Si (elemental silicon), substitutional Au impurity next to a substitutional Sn impurity, charge +1, spin 1, about C3v symmetry, nucleus: Au with 3 Si at 2.42 Å and 1 Sn at 2.70 Å, part of the defect and with the most spin
functional: DFT-HSE06
remark: transition-metal guests' couplings missed their lab check; the ground state is unsure; the orbital term is left out, and may be large
A_iso(¹⁹⁷Au): -34.9 MHz
¹⁹⁷Au hyperfine anisotropy parameter (A_∥ − a_iso)/2: -10.7 MHz

GaN (gallium mononitride), Au-for-Ga substitution, charge +1, spin 3/2, about C3v symmetry, nucleus: Au with 4 N at 2.12 Å, part of the defect and with the most spin
functional: r2SCAN on HSE06 geometries
remark: transition-metal guests' couplings missed their lab check; the orbital term is left out, and may be large
A_iso(¹⁹⁷Au): -109 MHz
¹⁹⁷Au hyperfine anisotropy parameter (A_∥ − a_iso)/2: 0.43 MHz